When Ni<sub>3</sub>Sn<sub>4</sub> (C2/m, monoclinic) ([001], [010] shear strain component = +1.5%) is calculated with HSE06, the electronic DOS in a window of about ±0.2 eV centered on the Fermi energy is 0.310 states/eV per atom.
We ran rev-vdW-DF2 on CaAg<sub>6</sub>Ge<sub>2</sub> (P4/mmm, tetragonal) (under biaxial strain of -2% in the (001) plane) and found that its electronic DOS in a window of about ±0.2 eV centered on the Fermi energy is 0.319 states/eV per atom.
We ran WC on Sc<sub>4</sub>Co<sub>2</sub>NiZn (R-3m, rhombohedral) and found that its electronic DOS in a window of about ±0.2 eV centered on the Fermi energy is 0.710 states/eV per atom.
We ran r2SCAN+SOC on Sn<sub>3</sub>ZnTe<sub>4</sub> (R-3m, rhombohedral) and found that its electronic DOS in a window of about ±0.2 eV centered on the Fermi energy is 0.147 states/eV per atom.
We ran LAK on YHfFe2CGe2 (Cm) and found that its electronic DOS in a window of about ±0.2 eV centered on the Fermi energy is 0.429 states/eV per atom.
When Rh<sub>2</sub>Ni<sub>3</sub> (Immm, orthorhombic) is calculated with GGA-PBEsol, the electronic DOS in a window of about ±0.2 eV centered on the Fermi energy is 1.937 states/eV per atom, the near-E<sub>F</sub> spin polarization is -0.45 % and the max. atomic spin moment m<sub>s</sub> is 0.200 μ_B.
We ran LDA on Au<sub>7</sub>Ni<sub>2</sub> (P-31m, trigonal) (remark: doubtful: the average over energy may be far from the value at the Fermi level itself, and can even change the other way) and found that its electronic DOS in a window of about ±0.2 eV centered on the Fermi energy is 0.613 states/eV per atom.
When RuAgCu2 (P2/m) (on the lattice of NiAgCu2) is calculated with r²SCAN, the electronic DOS in a window of about ±0.2 eV centered on the Fermi energy is 0.587 states/eV per atom and the Fermi velocity averaged over the Fermi surface is 4.171 10⁵ m/s.